Simulation summary

We ran PBEsol on diffusion of S along the Σ11 (113)[1-10] symmetric tilt GB in fcc Rh (remark: the same calculation in r2SCAN missed its lab check) and found that its segregation energy from its most stable site in bulk Rh (negative if bound) is -0.68 eV.